Calculated properties

crystal	symmetry	case	method	remark	result
vitreous SiO2	-	reaction Si-O + H2S → Si-SH + H-O of one molecule with one Si-O bond, single typical site: bond length 1.61 Å, Si under attack with 4 O neighbors, departing O with 2 Si neighbors and a bond angle of 158°	r2SCAN+rVV10	this method missed its lab check on reaction energies; a learned potential made the glass	free energy change of the reaction at 25 °C with every gaseous species at 1 bar 2.13 eV; free energy change of the reaction at 400 °C with every gaseous species at 1 bar 2.73 eV; free energy change of the reaction at 900 °C with every gaseous species at 1 bar 3.49 eV
monoclinic InGaZnO4 (indium gallium zinc oxide)	#10	Zn-site Li, ordered cation arrangement, net magnetization 1 μB (q = 0), 0 μB (q = -1)	DD-r2SCAN	-	total mass-weighted distortion ΔQ (0/-1) 4.27 amu^½ Å; maximum atomic displacement between charge states 0 and -1 0.33 angstrom
amorphous HfO2 and amorphous SiO2 between TiN(001) electrodes with 1.7 more O per nm²	-	O atom (bonded to 2 Hf at 1.97 to 2.01 Å and 1 Ti at 2.04 Å; 2.0 Å into the amorphous HfO2 from the electrode's outer plane) in a stack	PBEsol ΔSCF on r2SCAN geometries	atoms' shifts narrowly missed their lab check; one small model of the interface; the oxide's binding energies are probably too high	BE(O 1s) from the Fermi level after calibration against a single measured line 530.86 eV
4H-carborundum	#186	complex formed by O in an interstitial position and a Si monovacancy, 4H polytype, charge -1, spin 1/2, on the hexagonal site of Si, about Cs symmetry, nucleus: C with 3 Si at 1.79 Å, 3.45 Å from the atom with the most spin	DD-PBE0 on HSE06 geometries	-	carbon-13 contact hyperfine coupling 38.9 MHz; dipolar ¹³C hyperfine coupling constant T (A∥ = a_iso + 2T) 8.08 MHz; atomic spin population (Voronoi partitioning) 0.088 electrons
RuO4 on an initially clean (10-10) surface of AlN	-	adsorbed as the whole molecule, 1.08 per square nanometre	r2SCAN+rVV10	partly dissociated, with a bond stretched by over 18%; the gap nearly closes, so it's sensitive to the cell and method	shortest adsorbate–surface Ru–N distance 1.94 angstrom; shortest adsorbate–surface O–Al distance 1.79 angstrom; shortest adsorbate–surface O–N distance 1.50 angstrom; largest Δr(Ru–O) upon adsorption 0.359 angstrom
the reaction SiI2N(C(CH3)(NCH3))(CH3)* → SiIN(C(CH3)(NCH3))(CH3)* + I* on Si-terminated NiSi2(111)	-	-	r2SCAN+rVV10//rev-vdW-DF2	the same calculation in rev-vdW-DF2 missed its lab check; no saddle was found on the path	barrier along the proposed path, relative to the adsorbed reactant 0.00 eV
Si–Si cleavage step in silicon wet etching by aqueous OH⁻ with N(CH3)4⁺ (cluster model SiH2(SiH3)-SiH3)	-	3 extra explicit H2O, [preassociated etchant] = 1 M, associative mechanism	ωB97M-V/SMD//B3LYP-D4	this method missed its lab check; no saddle was found, so a constrained structure stands in for it	relative electronic energy of TS2 (Si–Si scission, separated reactants = 0) -12.8 kJ mol⁻¹
reaction Hf(HI)N* → HfN* + HI* on Hf/N-terminated HfN(100)	-	-	r2SCAN+rVV10//rev-vdW-DF2	the same calculation in rev-vdW-DF2 missed its lab check; the program warned about an electronic state; freeing the products takes more than this barrier; the saddle is mainly another motion than the bond's breaking; a reactant or product has no intact minimum	reaction barrier measured from the adsorbed reactant 0.33 eV
clean Rh(111)	-	surface Rh atom (bonded to 9 Rh, and to S of the adsorbate; 0.1 Å above the adsorbate-free surface's top heavy atom; one of 2 alike) beside intact adsorbed BuSH, coverage 1.01 × 10¹⁴ cm⁻²	r2SCAN on r2SCAN+rVV10 geometries	at best metastable, as a reacted form is lower	initial-state Bader charge of Rh (no core hole) -0.01 e; net Bader charge of the core-ionized rhodium atom, core-hole charge included -0.11 e
Y-substituted wurtzite Al0.83Sc0.17N (16.7% cation-site substitution)	-	zero external stress, single Al32Sc8Y8N48 SQS cell, concerted ferroelectric switching via layered hexagonal geometry	LDA	-	ferroelectric polarization Ps along c, half of the total reversal 2P_s 107.1 μC/cm2
a free-standing (111) film of 5 cation layers cut from cubic P-43m ZrO2	-	with 2 × (O replaced by 2 F) on each face per 45 Å² cell	LDA on r2SCAN+rVV10 geometries	not checked against measurements; the film left that phase as it relaxed, and what it became depends on the search; the bare film was held to its symmetry	formation energy of the F-substituted slab from the clean slab and HF with loss of H2O, per O replaced by 2 F (negative if favourable) -2.207 eV
an isolated pair of neutral C and Tl atoms	-	lowest electronic state found, head-on collision, by centre-of-mass energy	scalar-relativistic MP2	not checked against measurements; lacks spin-orbit coupling, which matters here	minimum internuclear distance at a collision energy of 1 eV 1.635 angstrom; minimum internuclear distance at a collision energy of 3 eV 1.532 angstrom; minimum internuclear distance at a collision energy of 10 eV 1.352 angstrom; minimum internuclear distance at a collision energy of 30 eV 1.140 angstrom; minimum internuclear distance at a collision energy of 100 eV 0.887 angstrom
Heusler LiAg2In	#225	at the r2SCAN equilibrium geometry	r²SCAN	-	vF (Fermi-surface average) 13.4 ×10⁵ m/s
H-transfer step from adsorbed CH3NHCH2 to the Mo(110) surface, CH3NHCH2* → CH3NHCH* + H*	-	-	r2SCAN+rVV10//rev-vdW-DF2	the same calculation in rev-vdW-DF2 missed its lab check	reaction barrier measured from the adsorbed reactant 0.56 eV
the aqueous cleavage of the Si-Si bond of SiHF2-SiH3 (a cluster model of silicon) by water	-	3 further explicit waters, in pure water, associative path	ωB97M-V/C-PCM//B3LYP-D4	this method missed its lab check; the change with temperature is unreliable	log10(k_Eyring/s⁻¹) per bond at 80 °C in pure water -2.8; log10(k_Eyring/s⁻¹) per bond at 160 °C in pure water -1.4
amorphous-phase Ga2O3	-	O atom (of a hydroxyl; neighbours Ga at 1.86 Å (which has 5 O), Ga at 1.95 Å (5 O); H at 0.970 Å; 0.97 Å from the defect) at interstitial H (charge +1; as a hydroxyl; nearest metals Ga at 2.3 Å, Ga at 2.3 Å, Ga at 2.8 Å, Ga at 2.8 Å and Ga at 3.2 Å)	LAK ΔSCF on r2SCAN geometries	a learned potential made the glass; without the cell's charged background, about 0.2 eV higher per unit of positive charge	O 1s XPS binding energy shift vs. the mean over O atoms in the defect-free film 2.01 eV
hydroxylated anatase TiO2(001) surface (4.7 terminal OH/nm²)	-	surface Ti atom (bonded to 6 O; 1.5 Å below the adsorbate-free surface's top heavy atom) beside the adsorbed product of the step O-H* + TiCl4 → O-TiCl3* + HCl, coverage 0.78 × 10¹⁴ cm⁻²	r2SCAN+rVV10	the real surface's full reconstruction is left out; the product may have lower forms	minimum Ti–O bond length 1.74 angstrom; maximum Ti–O bond length 2.60 angstrom
free-standing (-111) slab of monoclinic (P21/c) HfO2 with 5 cation layers	-	3 HCl adsorbed on each surface per 44 Å² cell	r2SCAN on r2SCAN+rVV10 geometries	not checked against measurements	γ_surf (mean of both faces, relative to the crystal and free HCl at 0 K) -0.20 J/m²; total energy referenced to the bulk monoclinic (P21/c) crystal and isolated HCl molecules at T = 0 K -54.6 meV per cation; ΔE per adsorbed HCl with respect to the clean film (negative when adsorption is favored) -1.326 eV
c-diindium trioxide	-	In-site Sb, In site with S6 symmetry, charge state +2, free-carrier scattering neglected, defect concentration 1 × 10²⁰ cm⁻³	PBEsol (partly with r2SCAN force constants) + T-matrix and Boltzmann transport	the same calculation in r2SCAN missed its lab check on dopants that give free carriers; the defect's scattering is probably a little low	κL (300 K, boundary MFP 20 nm) 3.46 W/mK; κL (300 K, boundary MFP 100 nm) 5.80 W/mK; κL (300 K, boundary MFP 1000 nm) 9.77 W/mK
H/Si(001)-(2×1)	-	band of the bend of SiH bonded to three Si (4 modes per cell) at the reacting site before the step BH3(g) + H* → BH2* + H2(g) (at a surface Si atom), cell covering 2.4 square nanometres	PBEsol	not checked against measurements	infrared intensity per cell for polarization perpendicular to the surface 0.3 km/mol
a-InGaZnO (In:Ga:Zn = 3:1:2)	-	O atom (bonded to 3 In and 1 Zn; 2.76 Å from the defect) at interstitial H (charge -1; as H on metal; nearest metals In at 1.8 Å, In at 2.1 Å, Zn at 2.6 Å, Ga at 3.1 Å and In at 3.2 Å)	LAK on r2SCAN geometries	such values missed their lab check; a learned potential made the glass; usually not the lowest form at this charge; the sign means little, as η is near 1	¹⁷O QCC (C_Q) -1.54 MHz
step in which adsorbed WCl5 and adsorbed Si react to give adsorbed WCl4 and adsorbed SiCl on W(110)	-	-	RPBE//rev-vdW-DF2	this method puts whole depositions too far uphill	energy of reaction with all species adsorbed separately -0.41 eV
hydroxyl-terminated α-Al2O3(0001) at a bridging OH coverage of 15.3 nm⁻²	-	surface Al atom (bonded to 5 O; 1.4 Å below the adsorbate-free surface's top heavy atom) beside the adsorbed product of the step O-H* + WF6 → O-WF5* + HF, coverage 0.73 × 10¹⁴ cm⁻²	r2SCAN on r2SCAN+rVV10 geometries	the product may have lower forms	initial-state Bader charge of Al (no core hole) 2.50 e; net Bader charge of the core-ionized aluminum atom, core-hole charge included 2.96 e
breakdown of CCHCCHCC already adsorbed on ruthenium (10-15) into CCHCC* and CHC*	-	-	harmonic transition-state theory on RPBE//rev-vdW-DF2	-	log10(kf/s⁻¹) at 200 °C 3.5; log10(kf/s⁻¹) at 300 °C 5.2; log10(kf/s⁻¹) at 400 °C 6.4; lg(k_rev/s⁻¹) at 300 °C, site-normalised, unit coverages -0.9
wurtzite gallium mononitride	#186	complex formed by H in an interstitial position and Ga-site Li, -1 charge state, C_3v configuration	PBEsol at r2SCAN's lattice	-	d(H–N) at the defect 1.026 angstrom; d(Li–H) at the defect 1.823 angstrom
gas-phase dissociation iPrCpH⁺ → iPrCp + H⁺	-	parent molecule: 1-isopropylcyclopentadiene	ωB97M-V//ωB97X-D3(BJ)	not checked against measurements	0 K dissociation energy 9.09 eV
tetragonal LaSi2 (lanthanum disilicide)	#141	Si antisite on the La site	r2SCAN + dilute-defect thermodynamics with r2SCAN vibrations	not checked against measurements	log10 of the equilibrium defect concentration per lattice site at 400 °C in the stoichiometric crystal -9.3; log10 of the equilibrium defect site fraction (per lattice site) at 400 °C, 0.2 at.% La excess -20.1; log10 of the equilibrium defect site fraction (per lattice site) at 400 °C, 0.2 at.% Si excess -4.0
amorphous In-Ga-Zn oxide (In:Ga:Zn = 1:1:4)	-	Zn atom (bonded to 4 O; to 5 O without the defect; 2.59 Å from the defect) at interstitial H (charge -1; as a hydroxyl; nearest metals Zn at 2.4 Å, Zn at 2.6 Å, Zn at 2.6 Å, Ga at 2.7 Å and In at 2.7 Å)	LAK on r2SCAN geometries	such values missed their lab check; a learned potential made the glass; the structure isn't a minimum in HSE06; it may ionize in a larger cell; metals trap two of the electrons, and in HSE06 such forms are almost never as stable as charge +1	⁶⁷Zn NQCC (C_Q) 28.7 MHz
one N2 molecule on free-standing monolayer 1H-MoS2 with one Mo vacancy	-	in its physisorption well	r2SCAN+rVV10	-	maximum displacement d_max of any atom in the sheet 0.01 angstrom; M_tot (spin) 0.00 μ_B
vitreous Sc2O3	-	reaction Sc-O + H2O → Sc-OH + H-O of one molecule with one Sc-O bond, for one 2.02 Å Sc–O bond chosen for its low-energy transition state, attacked Sc coordinated by 6 O, leaving O by 3 Sc, Sc–O–Sc angles 98° and 123° to that bond	r2SCAN+rVV10	this method missed its lab check on reaction energies; a learned potential made the glass; other bonds change too; the search is unsure in glasses with a metal; the attacked bond doesn't fully break	product-state energy with the free molecule plus empty glass as the zero of energy (negative = more stable) -0.77 eV
rhombohedral Pb2ZrTiO6 (lead zirconate titanate 50/50)	#160	Si in an interstitial position, chemical potentials referenced to the elemental phases	r2SCAN with HSE06 band edges	a lower state may be missing; not checked against measurements	formation energy with the Fermi level at midgap -1.52 eV; most stable charge state with the Fermi level at midgap 4 e
gas-phase reaction SnMeF3 → SnMeF2 + F	-	-	a collision-limit estimate on CCSD(T)//PBE0-D3(BJ)	not checked against measurements	log₁₀ of the upper-bound high-pressure-limit rate coefficient in s⁻¹ at 200 °C -35.2; log₁₀ of the upper-bound high-pressure-limit rate coefficient in s⁻¹ at 300 °C -26.0; log₁₀ of the upper-bound high-pressure-limit rate coefficient in s⁻¹ at 400 °C -19.5